KCl3 (space group P-1) by evGW0@r2SCAN -> calculated smallest valence-to-conduction band gap at the same k-point 5.863 eV
InGa5Se5S (space group Cm), 2D form, 1-layer-thick film by DFT (LDA) -> calculated smallest valence-to-conduction band gap at the same k-point 1.871 eV
Al2Si2O7 (space group P21/c), (010) surface, 9.3 Å film by DFT-r2SCAN -> calculated smallest valence-to-conduction band gap at the same k-point 4.893 eV
Al2CS(110) surface (space group I-42d), t_film = 8.9 Å by DFT-HSE06 -> calculated smallest valence-to-conduction band gap at the same k-point 1.853 eV